First-principles data

r2SCAN+rVV10 predicts that Fe substituting for Ni in NbNiB (P-62m) (1 in 9) has a substitution energy of 0.1 eV.

r2SCAN+rVV10+SOC gives the point defect Si_As (site 2 of 2) in Ga5N2PAs2 (R3m) (substitution level 1/8) (remark: doubtful) a substitution energy of 1.1 eV.

r2SCAN+rVV10 gives the point defect Ni_Cu in Cu3CsO2 (P-3m1) (substitution level 1/18) (remark: doubtful: it includes the strain energy of another functional's geometry) a substitution energy of 0.4 eV.

SCAN predicts that the point defect Rb_Na in NaSeAsS (Cc) (substitution level 1/8) (remark: doubtful: it includes the strain energy of another functional's geometry) has a substitution energy of 0.2 eV.

DFT (r2SCAN) predicts that the point defect Ti_Zr in ZrSc3Ge2C2 (P3m1) (substitution level 1/4) has a substitution energy of 0.1 eV.

hybrid DFT (HSE06) predicts that Zr substituting for Y in YHOS (P21/m) (1 in 8) (remark: doubtful: it includes the strain energy of another functional's geometry) has a substitution energy of 2.4 eV.

DFT (r2SCAN) gives Ag substituting for V in C15 TaV2 (Fd-3m) (1 in 16) a substitution energy of 0.7 eV.

DFT (r2SCAN) predicts that the point defect Au_Ru in NiRu2Mo (P4/mmm) (substitution level 1/16) has a substitution energy of 0.8 eV.

TM gives Se substituting for O in Sc3IrO (Cmcm) (1 in 6) (remark: doubtful: it includes the strain energy of another functional's geometry) a substitution energy of 4.6 eV.

DFT (r2SCAN) gives Nb substituting for Ta in HfZrTaSi6 (P2) (1 in 4) a substitution energy of -0.2 eV.

DFT-PBEsol gives Zn substituting for Al (next to 3 P and 1 Sb) in Ga3AlP3Sb (P3m1) (1 in 6) a substitution energy of 0.2 eV.

LAK predicts that the point defect Al_Si (site 4 of 9) in Sn2GeSi9 (Pmm2) (substitution level 1/36) (remark: doubtful: it includes the strain energy of another functional's geometry) has a substitution energy of 0.6 eV.